Computed values

At the r²SCAN+rVV10 level, SnBi4Se7 [P-3m1, No. 164] shows a net magnetic moment of 0.00 μB/atom.
According to DFT-r2SCAN, SnCo2Th2 [Cmmm, No. 65] has a net magnetic moment of 0.00 μB/atom.
According to DFT-r2SCAN, Na3TbTl4 [I-4m2] (remark: 4f moments left out) has a net magnetic moment of 0.00 μB/atom.
According to DFT-r2SCAN, SnAuSb8 [R-3m, No. 166] has a net magnetic moment of 0.00 μB/atom.
At the DFT-r2SCAN level, SrBaTe2S6 [R3, No. 146] shows a net magnetic moment of 0.00 μB/atom.
At the DFT-r2SCAN level, Li12K2S7 [P-6, No. 174] shows a net magnetic moment of 0.00 μB/atom.
At the r²SCAN+rVV10 level, YBS3 [R32, No. 155] shows a net magnetic moment of 0.00 μB/atom.
At the r²SCAN+rVV10 level, AlRbTe2 [I-4m2, No. 119] shows a net magnetic moment of 0.00 μB/atom.